Formula, System, Method, Remark, Segregation energy from a substitutional site in bulk CuAl2 (negative if bound) (most stable site) [eV]
Si_Al at the coincidence-site-lattice interface between Al-terminated θ-CuAl2(001) and Ta-terminated WC-type TaN(0001), "A = 1.08 nm² per solute, coincidence lattice of 3:15 surface meshes, azimuthal rotation 15°, TaN strained by 0.1% and -3.7%", RPBE, "not checked against measurements; an idealized interface, with no sites tried inside the TaN", -0.40
Pd substituting for Al at the (112)[1-10] symmetric tilt grain boundary in θ-CuAl2, one solute atom per 0.83 nm², RPBE, not checked against measurements, -0.75